First-principles data

## SrCdZnAs2 (P3m1), +3% biaxial strain in the (0001) plane
SevenNet-l3i5 (machine-learned potential) results
remark: without LO-TO splitting
maximum zone-center phonon frequency (no LO-TO splitting): 161 cm⁻¹

## ordered Hf0.25Zr0.75O2 (Amm2), uniaxial strain ∥ [001]: -4.5%
DFT (PBE) results
first-shell Hf bond distance (max.): 2.086 Å
average Poisson strain: 0.498 %

## VTa3O10 (Amm2), [001]–[100] shear strain: +4.5%
DFT (PBE) results
E_strained − E_unstrained: -1.442 meV/atom
shearing stress (τ): -0.130 GPa

## SnSiO4 (C2), +1.5% biaxial strain in the (100) plane
DFT (PBE) results
atomic volume: 19 Å³/atom